According to MGGAC, the Ag_Al^{×} defect in orthorhombic Ag2AlCa5 (space group Fmmm, #69) (32-atom cell) has a density of states within about 0.4 eV of the Fermi level of 0.597 states/eV per atom.